* YMnF7 (#14): HSE06 hybrid DFT calculated min. direct gap 5.15 eV
* C16H10BrF3N2O (#2): HSE06 hybrid DFT calculated min. direct gap 4.20 eV, calculated SOC-corrected band gap 4.15 eV
* HgBeTe2 (#115): HSE06 hybrid DFT calculated min. direct gap 1.53 eV, calculated SOC-corrected band gap 0.92 eV, calculated smallest direct gap including spin–orbit coupling (SOC) 1.24 eV
* Cs2Cu2MgBr6 (#12): HSE06 hybrid DFT calculated min. direct gap 2.78 eV, calculated SOC-corrected band gap 2.77 eV
* BaFeP2O7 (#14): HSE06 hybrid DFT calculated min. direct gap 4.25 eV
* Ba3Hf2Se7 (Cmmm): HSE06 hybrid DFT calculated min. direct gap 1.09 eV, calculated SOC-corrected band gap 0.91 eV, calculated smallest direct gap including spin–orbit coupling (SOC) 0.91 eV
* Ag2NiMnO4 (#10): HSE06 hybrid DFT calculated min. direct gap 1.45 eV
* LaAuS2 (#57): HSE06 hybrid DFT calculated min. direct gap 2.18 eV, calculated SOC-corrected band gap 2.05 eV, calculated smallest direct gap including spin–orbit coupling (SOC) 2.13 eV
* BaY2Mo4O16 (#15): HSE06 hybrid DFT calculated min. direct gap 4.75 eV, calculated SOC-corrected band gap 4.75 eV
* CeSeCl (#14): r2SCAN+rVV10 calculated min. direct gap 0.89 eV
* Tl5AsBr8 (#216): HSE06 hybrid DFT calculated min. direct gap 2.69 eV, calculated SOC-corrected band gap 2.46 eV, calculated smallest direct gap including spin–orbit coupling (SOC) 2.59 eV
* TlAlGeS3 (#11): HSE06 hybrid DFT calculated min. direct gap 1.46 eV, calculated SOC-corrected band gap 0.92 eV, calculated smallest direct gap including spin–orbit coupling (SOC) 1.43 eV